Computed values

Crystal & Theory & Schottky barrier to the conduction band [eV] & Schottky barrier to the valence band [eV] \\
\hline
Sr$_{5}$Ge$_{3}$/SiGe(001) & r²SCAN with HSE06 band edges & 0.28 & 0.76 \\